DFT results

## near-interface Si dangling bond backed by three O, SiO2 on Si0.75Ge0.25(110) strained to Si, 4.3 Å into the amorphous SiO2 from interface 2, total charge 0, reaction: Si-H → bare Si + H on a nearby anion
HSE06 hybrid DFT results
remark: one path at one site in one model; the products have a lower arrangement; this method missed its lab check
reverse barrier: 0.78 eV
energy difference between final and initial states, E_f − Ei: 2.99 eV